DFT results

crystal & method & remark & migration barrier of the pair of substitutional Ru and a vacancy on Ir sites (along [1-10]) [eV] & migration barrier of the pair of substitutional Ru and a vacancy on Ir sites (along [11-2]) [eV] \\
\hline
Ru diffusion along the fcc Ir Σ3[1-10](111) STGB & DFT (r2SCAN) & this method missed its lab check & 2.40 & 2.40 \\